{"formula": "amorphous Al2O3 with 7.2 OH/nm²", "case": "reaction [C6H5S]* + MoCl5 → Cl* + [C6H5S]MoCl4 at a full inhibitor layer of benzenethiol (bound by PhSH + OH* → C6H5S* + H2O; 2.7 per nm²), less one molecule per cell,, 1.11 nm² supercell", "xc": "r²SCAN+rVV10", "remark": "an unconfirmed saddle; one patch of a glass that a learned potential made; the slab has a lower form", "Bader partial charge on the reacting Al atom in the transition-state structure [e]": 2.56, "Bader partial charge on the reacting S atom in the transition-state structure [e]": -0.38, "Bader partial charge on the reacting Mo atom in the transition-state structure [e]": 1.98, "Bader partial charge on the reacting Cl atom in the transition-state structure [e]": -0.69}